formula	case	method	remark	result
Si(110), with one H on each top Si atom	reaction AsH3 → AsH2* + H* (opening one of the surface's Si-Si bonds), 1.25 nm² cell, gas at 10 Pa	transition-state theory on rev-vdW-DF2//r2SCAN+rVV10	this method missed its lab check on sticking probabilities; with estimated vibrations	log10 k_fwd (k_fwd in s⁻¹, adsorbed reactant) at 250 °C -8.4
a-Si3N4 surface bearing 4.3 NH2 groups and 4.3 NH groups per nm²	reaction [C2H3O2]* + Hf(NO3)4 → NO3* + [C2H3O2]Hf(NO3)3 at a full inhibitor layer of acetic acid (bound by AcOH + NH2* → C2H3O2* + NH3; 4.3 per nm²), less one molecule per cell,, 1.16 nm² cell, gas at 10 Pa	transition-state theory on optB88-vdW//r2SCAN+rVV10	not checked against measurements; from a constrained structure, not a true saddle; its edge-sharing tetrahedra may be unusually reactive; one patch of a glass that a learned potential made; the slab has a lower form; with estimated vibrations	log10 k_fwd (k_fwd in s⁻¹, adsorbed reactant) at 250 °C -7.6
amorphous SiO2 surface with an OH density of 4.1 nm⁻²	reaction Mo(CO)6 → Mo(CO)5* + CO at a full inhibitor layer of trimethoxy(phenyl)silane (bound by SiPh(OMe)3 + H* → SiC8H11O2* + CH4O; 2.1 per nm²), 1.45 nm² cell, gas at 10 Pa	transition-state theory on optB88-vdW//r2SCAN+rVV10	not checked against measurements; from a constrained structure, not a true saddle; one patch of a glass that a learned potential made; the slab has a lower form; with estimated vibrations	log10 k_fwd (k_fwd in s⁻¹, adsorbed reactant) at 250 °C -6.5
bare ruthenium(0001)	reaction Hf(NMe2)4 → Hf(NMe2)3* + NMe2* (Hf(NMe2)4 = tetrakis(dimethylamido)hafnium) at a full inhibitor layer of diethyl sulfide (bound by Et2S → C2H5S* + C2H5*; 2.5 per nm²), less one molecule per cell,, 1.57 nm² cell, gas at 10 Pa	transition-state theory on rev-vdW-DF2//r2SCAN+rVV10	not checked against measurements; the inhibitors move aside, over an unknown barrier; the top may be a constrained point on the way into the layer; with estimated vibrations	log10 k_fwd (k_fwd in s⁻¹, adsorbed reactant) at 250 °C 3.5
bare copper(111)	reaction OctPO3H2 → C8H18O3P* + H* (by C-H scission; OctPO3H2 = octylphosphonic acid), 1.48 nm² cell, gas at 10 Pa	transition-state theory on optB88-vdW//r2SCAN+rVV10	r2SCAN+rVV10 missed its lab check on sticking probabilities; crowded by its periodic images; with estimated vibrations	log10 k_fwd (k_fwd in s⁻¹, adsorbed reactant) at 250 °C -2.2
bare tungsten(110)	reaction HfCp2Cl2 → Hf(C5H5)2Cl* + Cl* (HfCp2Cl2 = dichlorobis(cyclopentadienyl)hafnium) at a full inhibitor layer of (dimethylamino)trimethylsilane (bound by SiMe3(NMe2) → SiC5H14N* + ½ H2; 2.0 per nm²), 1.48 nm² cell, gas at 10 Pa	transition-state theory on optB88-vdW//r2SCAN+rVV10	not checked against measurements; its electronic state is in doubt; the inhibitors move aside, over an unknown barrier; with estimated vibrations	log10 k_fwd (k_fwd in s⁻¹, adsorbed reactant) at 250 °C 2.0
amorphous HfO2 surface with an OH density of 6.7 nm⁻²	reaction O-H* + HfCl4 → O-HfCl3* + HCl at a full inhibitor layer of hexanethiol (bound by HexSH + OH* → C6H13S* + H2O; 4.2 per nm²), 1.19 nm² cell, gas at 10 Pa	transition-state theory on rev-vdW-DF2//r2SCAN+rVV10	not checked against measurements; from a constrained structure, not a true saddle; one patch of a glass that a learned potential made; the true top may be higher; with estimated vibrations	log10 k_fwd (k_fwd in s⁻¹, adsorbed reactant) at 250 °C 3.0
bare cobalt(0001)	reaction Ru(EtCp)2 → Ru(EtCp)* + EtCp* (Ru(EtCp)2 = bis(ethylcyclopentadienyl)ruthenium) at a full inhibitor layer of butanal (bound by butanal → C4H7O* + ½ H2; 6.1 per nm²), 1.47 nm² cell, gas at 10 Pa	transition-state theory on rev-vdW-DF2//r2SCAN+rVV10	not checked against measurements; a structure isn't fully relaxed; a surface atom is drawn up, over an unknown barrier; from a constrained structure, not a true saddle; the top may be a constrained point on the way into the layer; with estimated vibrations	log10 k_fwd (k_fwd in s⁻¹, adsorbed reactant) at 250 °C -32.8
bare TiN(100)	reaction [C6H6N]* + MoOF4 → F* + [C6H6N]MoOF3* at a full inhibitor layer of aniline (bound by aniline → C6H6N* + ½ H2; 4.5 per nm²), 1.78 nm² cell, gas at 10 Pa	transition-state theory on rev-vdW-DF2//r2SCAN+rVV10	not checked against measurements; from a constrained structure, not a true saddle; the adsorbed precursor is ionized, so this holds only at about one per cell; the top may be a constrained point on the way into the layer; with estimated vibrations	log10 k_fwd (k_fwd in s⁻¹, adsorbed reactant) at 400 °C -0.7
amorphous TiO2 surface with an OH density of 4.1 nm⁻²	reaction O-[C5H13O2Si]* + HfCl4 → O-HfCl3* + [C5H13O2Si]Cl* at a full inhibitor layer of trimethoxy(propyl)silane (bound by Si(nPr)(OMe)3 + H* → SiC5H13O2* + CH4O; 2.0 per nm²), less one molecule per cell,, 1.46 nm² cell, gas at 10 Pa	transition-state theory on rev-vdW-DF2//r2SCAN+rVV10	not checked against measurements; one patch of a glass that a learned potential made; with estimated vibrations	log10 k_fwd (k_fwd in s⁻¹, adsorbed reactant) at 250 °C 0.3
hydroxylated ZrO2(-111) in the monoclinic phase, with 4.5 bridging OH/nm²	reaction C6H11* + H2O → C6H12O + H* at a full inhibitor layer of 3-hexyne (bound by hexyne + H* → C6H11*; 3.0 per nm²), 1.33 nm² cell, gas at 10 Pa	transition-state theory on HSE06-D3(BJ)//r2SCAN+rVV10	r2SCAN+rVV10 missed its lab check on layers' densities and losses; a higher saddle may lie on the way; with estimated vibrations	log10 k_fwd (k_fwd in s⁻¹, adsorbed reactant) at 250 °C -13.8
amorphous Al2O3 surface with an OH density of 7.2 nm⁻²	reaction [C2H3O2]* + AlMe2(OiPr) → Me* + [C2H3O2]AlMe(OiPr)* (AlMe2(OiPr) = isopropoxodimethylaluminium) at a full inhibitor layer of acetic acid (bound by AcOH + OH* → C2H3O2* + H2O; 5.4 per nm²), 1.11 nm² cell, gas at 10 Pa	transition-state theory on rev-vdW-DF2//r2SCAN+rVV10	not checked against measurements; one patch of a glass that a learned potential made; the reference layer relaxed to a lower form; the slab has a lower form; with estimated vibrations	log10 k_fwd (k_fwd in s⁻¹, adsorbed reactant) at 250 °C -10.4
bare molybdenum(110)	reaction MoCp2H2 → MoH(C5H5)2* + H* (MoCp2H2 = bis(cyclopentadienyl)dihydridomolybdenum) at a full inhibitor layer of aniline (bound by aniline → C6H6N* + ½ H2; 2.6 per nm²), 1.54 nm² cell, gas at 10 Pa	transition-state theory on rev-vdW-DF2//r2SCAN+rVV10	not checked against measurements; a spectator ligand has slipped on or left its metal; from a constrained structure, not a true saddle; the inhibitors move aside, over an unknown barrier; with estimated vibrations	log10 k_fwd (k_fwd in s⁻¹, adsorbed reactant) at 250 °C -17.6
amorphous Si2N2O functionalized with NH2 at 1.7/nm², OH at 3.4/nm² and NH at 3.4/nm²	reaction N-H* + Ge2H6 → N-GeH2(GeH3)* + H2, 1.18 nm² cell, gas at 10 Pa	transition-state theory on optB88-vdW//r2SCAN+rVV10	r2SCAN+rVV10 missed its lab check on sticking probabilities; its edge-sharing tetrahedra may be unusually reactive; one patch of a glass that a learned potential made; the slab has a lower form; with estimated vibrations	log10 k_fwd (k_fwd in s⁻¹, adsorbed reactant) at 250 °C -5.4
native cobalt oxide, modelled as wurtzite CoO(0001) with 5.7 bridging OH/nm²	reaction HfCl4 → HfCl4* (between the inhibitors) at a full inhibitor layer of aniline (bound by aniline + OH* → C6H6N* + H2O; 3.6 per nm²), 1.40 nm² cell, gas at 10 Pa	transition-state theory on HSE06-D3(BJ)//r2SCAN+rVV10	not checked against measurements; a lower path may exist; from a constrained structure, not a true saddle; the top may be a constrained point on the way into the layer; with estimated vibrations	log10 k_fwd (k_fwd in s⁻¹, adsorbed reactant) at 250 °C -4.8
OH-covered Cu2O(100) (5.6 bridging OH per nm²), a model for native Cu oxide	reaction Ru(tmm)(CO)3 → Ru(tmm)(CO)2* + CO (Ru(tmm)(CO)3 = tricarbonyl(trimethylenemethane)ruthenium) at a full inhibitor layer of aniline (bound by aniline + OH* → C6H6N* + H2O; 4.2 per nm²), 1.43 nm² cell, gas at 10 Pa	transition-state theory on rev-vdW-DF2//r2SCAN+rVV10	not checked against measurements; from a constrained structure, not a true saddle; with estimated vibrations	log10 k_fwd (k_fwd in s⁻¹, adsorbed reactant) at 250 °C -29.4